Simulation summary

compound	space group	system	theory	minimum Na–O interatomic distance in charge state +1 [Å]	sodium displacement from the lattice site in the +1 charge state [Å]	minimum Na–O interatomic distance in charge state -1 [Å]	sodium displacement from the lattice site in the -1 charge state [Å]	minimum Na–O interatomic distance in charge state -3 [Å]	sodium displacement from the lattice site in the -3 charge state [Å]
ZrSiO4	I41/amd	Na on Zr's site	hybrid DFT (HSE06)	2.14	0.20	2.15	0.22	2.24	0.00